Task: estimate the B2GP-PLYP-D3(BJ)//ωB97X-D3(BJ) result for gaseous Cr(PF3)⁻ (sextet, anion of: (trifluorophosphine)chromium).
Answer: electronic energy of the octet relative to the sextet 0.32 eV